compound  system  functional  remark  e²Qq/h for ⁶³Cu [MHz]
baddeleyite-type hafnium oxide  Sn_{Hf}–Cuᵢ center, charge 0, spin 1/2, about C1 symmetry, nucleus: Cu with 3 O at 1.97 to 2.03 Å, 1 Sn at 2.45 Å and 2 Hf at 2.75 Å, part of the defect, 2.45 Å from the atom with the most spin  PBEsol on HSE06 geometries  not checked against measurements; this charge is never the stable one  -25.4
wurtzite zinc oxide  Cu_{Zn}–S_{O} center, charge +2, spin 1/2, about C1 symmetry, nucleus: Cu with 2 O at 1.82 Å, 1 S at 2.18 Å and 2 Zn at 2.59 to 2.72 Å, part of the defect and with the most spin  DD-PBE0 on HSE06 geometries  not checked against measurements  -36.2